Calculated properties

Ta3Ge4Si2(001) surface (C222) (slab thickness = 20.0 Å) was studied in GGA-PBEsol, where its mean distance to the nearest neighbour equals 2.611 Å, its distance between the film's outermost nuclei equals 18.16 Å and its shortest distance between two atoms equals 2.516 Å.

CuPt-ordered In0.5Ga0.5P(11-20) surface (slab thickness = 8.0 Å) was studied in GGA-PBEsol, where its mean distance to the nearest neighbour equals 2.383 Å, its distance between the film's outermost nuclei equals 6.770 Å and its shortest distance between two atoms equals 2.323 Å.

InGaAlN3(010) surface (Cm) (slab thickness = 9.8 Å) was studied in GGA-PBEsol, where its mean distance to the nearest neighbour equals 1.911 Å, its distance between the film's outermost nuclei equals 8.243 Å and its shortest distance between two atoms equals 1.806 Å.

The (001) surface of Fe4Ni (I4/mmm) (7.1 Å film) was studied in GGA-PBE, where its mean distance to the nearest neighbour equals 2.438 Å, its distance between the film's outermost nuclei equals 5.548 Å and its shortest distance between two atoms equals 2.426 Å.

A sheet of WMoTe4 (Pmn21) (1 layer) was studied in PBE+D3(BJ), where its mean distance to the nearest neighbour equals 2.735 Å, its height between the outermost atoms equals 4.160 Å, its lattice constant a equals 3.425 Å and its lattice constant b equals 6.273 Å.

TiVO4(010) surface (Pc) (slab thickness = 4.6 Å) was studied in GGA-PBEsol, where its mean distance to the nearest neighbour equals 1.791 Å, its distance between the film's outermost nuclei equals 4.188 Å and its shortest distance between two atoms equals 1.770 Å.

Within GGA-PBE, delafossite LaCuO2(11-20) surface (slab thickness = 7.7 Å) is found to have a mean distance to the nearest neighbour of 1.936 Å, a distance between the film's outermost nuclei of 5.488 Å and a shortest distance between two atoms of 1.804 Å.

Within r²SCAN, the (110) surface of zinc-blende CdSe (F-43m) (4.4 Å film) is found to have a mean distance to the nearest neighbour of 2.575 Å, a distance between the film's outermost nuclei of 2.586 Å and a shortest distance between two atoms of 2.575 Å.

The (100) surface of SrCdSi3 (I4mm) (7.0 Å film) was studied in GGA-PBE, where its mean distance to the nearest neighbour equals 2.670 Å, its distance between the film's outermost nuclei equals 4.765 Å and its shortest distance between two atoms equals 2.427 Å.

Within GGA-PBE, Fe4Co(0001) surface (R-3m) (slab thickness = 8.2 Å) is found to have a mean distance to the nearest neighbour of 2.374 Å, a distance between the film's outermost nuclei of 7.125 Å and a shortest distance between two atoms of 2.336 Å.

Within GGA-PBEsol, delta-HfN(001) surface (slab thickness = 13.5 Å) is found to have a mean distance to the nearest neighbour of 2.194 Å, a distance between the film's outermost nuclei of 11.35 Å and a shortest distance between two atoms of 2.105 Å.

Within GGA-PBE, the (001) surface of Mg2Zn (C2/c) (12.5 Å film) is found to have a mean distance to the nearest neighbour of 2.927 Å, a distance between the film's outermost nuclei of 10.19 Å and a shortest distance between two atoms of 2.912 Å.

Within GGA-PBEsol, the (100) surface of Ti3Nb (I4/mmm) (3.9 Å film) is found to have a mean distance to the nearest neighbour of 2.645 Å, a distance between the film's outermost nuclei of 1.937 Å and a shortest distance between two atoms of 2.628 Å.

A sheet of MgTiO3 was studied in GGA-PBEsol, where its mean distance to the nearest neighbour equals 1.905 Å, its height between the outermost atoms equals 3.009 Å, its lattice constant a equals 5.143 Å and its mean distance from Mg to its 3 nearest neighbours equals 1.914 Å.

GaBP2(100) surface (P-4m2) (slab thickness = 8.8 Å) was studied in GGA-PBE, where its mean distance to the nearest neighbour equals 2.113 Å, its distance between the film's outermost nuclei equals 7.968 Å and its shortest distance between two atoms equals 1.897 Å.

A 2D slab of SnZnSe2 (R3m) (2-layer) was studied in PBE+D3(BJ), where its mean distance to the nearest neighbour equals 2.566 Å, its height between the outermost atoms equals 12.76 Å and its mean spacing of the layers equals 7.876 Å.

Within GGA-PBE, Co2GaAs(001) surface (P21) (slab thickness = 14.2 Å) is found to have a mean distance to the nearest neighbour of 2.347 Å, a distance between the film's outermost nuclei of 12.68 Å and a shortest distance between two atoms of 2.304 Å.

monoclinic CoGe(100) surface (slab thickness = 11.3 Å) was studied in DFT-LDA, where its mean distance to the nearest neighbour equals 2.318 Å, its distance between the film's outermost nuclei equals 9.964 Å and its shortest distance between two atoms equals 2.251 Å.

orthorhombic PtSi(100) surface (Pnma) (slab thickness = 5.6 Å) was studied in GGA-PBEsol, where its mean distance to the nearest neighbour equals 2.376 Å, its distance between the film's outermost nuclei equals 4.490 Å and its shortest distance between two atoms equals 2.358 Å.

Within GGA-PBEsol, KMo2AgC2(11-20) surface (P-6m2) (slab thickness = 9.3 Å) is found to have a mean distance to the nearest neighbour of 2.205 Å, a distance between the film's outermost nuclei of 9.405 Å and a shortest distance between two atoms of 1.881 Å.

The (100) surface of In3P2As (I-4m2) (8.5 Å film) was studied in GGA-PBE, where its mean distance to the nearest neighbour equals 2.575 Å, its distance between the film's outermost nuclei equals 6.987 Å and its shortest distance between two atoms equals 2.545 Å.

Within PBE+D3(BJ), a 2D slab of Be2PI (R3m) (2-layer) is found to have a mean distance to the nearest neighbour of 2.171 Å, a height between the outermost atoms of 9.952 Å and a mean spacing of the layers of 6.591 Å.

TiO2-II(001) surface (Pbcn) (slab thickness = 9.8 Å) was studied in GGA-PBEsol, where its mean distance to the nearest neighbour equals 1.827 Å, its distance between the film's outermost nuclei equals 8.910 Å and its shortest distance between two atoms equals 1.806 Å.

Within PBE+D3(BJ), a sheet of I-Cu2WS4 (I-42m) (2 layers) is found to have a mean distance to the nearest neighbour of 2.261 Å, a height between the outermost atoms of 7.570 Å and a mean spacing of the layers of 4.958 Å.

Within r²SCAN, Th2Al(101) surface (I4/mcm) (slab thickness = 13.5 Å) is found to have a mean distance to the nearest neighbour of 3.065 Å, a distance between the film's outermost nuclei of 11.96 Å and a shortest distance between two atoms of 2.810 Å.

The (100) surface of RuCo5 (C2/m) (12.2 Å film) was studied in GGA-PBEsol, where its mean distance to the nearest neighbour equals 2.433 Å, its distance between the film's outermost nuclei equals 10.18 Å and its shortest distance between two atoms equals 2.399 Å.

Within GGA-PBE, ordered In0.5Al0.5Sb(010) surface (Cm) (slab thickness = 11.5 Å) is found to have a mean distance to the nearest neighbour of 2.861 Å, a distance between the film's outermost nuclei of 9.526 Å and a shortest distance between two atoms of 2.781 Å.

Within GGA-PBEsol, a film with its surfaces parallel to the (001) planes of MgMnGe (≈13 Å thick, Mg → Al substitution at the outermost Mg sites) is found to have a mean distance to the nearest neighbour of 2.564 Å, a height between the outermost atoms of 9.999 Å and a distance from a replaced site to the nearest atom of the rest of the film of 2.594 Å.

α-GeTe(11-20) surface (R3m) (slab thickness = 10.4 Å) was studied in GGA-PBEsol, where its mean distance to the nearest neighbour equals 2.722 Å, its distance between the film's outermost nuclei equals 8.240 Å and its shortest distance between two atoms equals 2.632 Å.

FeNiB2(010) surface (Amm2) (slab thickness = 4.3 Å) was studied in GGA-PBEsol, where its mean distance to the nearest neighbour equals 1.925 Å, its distance between the film's outermost nuclei equals 2.852 Å and its shortest distance between two atoms equals 1.763 Å.

Within r²SCAN, KAsF6(11-20) surface (R-3) (slab thickness = 7.4 Å) is found to have a mean distance to the nearest neighbour of 1.868 Å, a distance between the film's outermost nuclei of 6.369 Å and a shortest distance between two atoms of 1.730 Å.

ordered Hg0.5Zn0.5Te(11-20) surface (R3m) (slab thickness = 4.4 Å) was studied in GGA-PBEsol, where its mean distance to the nearest neighbour equals 2.610 Å, its distance between the film's outermost nuclei equals 2.930 Å and its shortest distance between two atoms equals 2.554 Å.